Calculated properties

Q: What does PET-OMAD-S (machine-learned potential) give for Ag2Cu2Al (R3m) (+1.6% biaxial strain in the (0001) plane, other dimensions held)?
A: The strain energy per atom is 6.105 meV atom⁻¹ and the average in-plane normal stress (+ tensile, − compressive) is 4.069 GPa.